{"compound": "Hf1 Mg6 S8", "space_group": "Fm-3m", "system": "n-type conduction", "method": "HSE06 + SOC", "thermopower S with 1e+18 carriers/cm³ at 900 K [uV/K]": -759, "thermopower S with 1e+19 carriers/cm³ at 900 K [uV/K]": -561, "thermopower S with 1e+20 carriers/cm³ at 900 K [uV/K]": -363, "thermopower S with 1e+21 carriers/cm³ at 900 K [uV/K]": -168}